First-principles data

With rVV10, we obtain for nickel phosphorus triselenide (space group C2/m) ((001) in-plane biaxial strain of +3.6%) (remark: not the ground state) a softest optical mode frequency at q = 0 (negative if unstable) of 64.88 1/cm.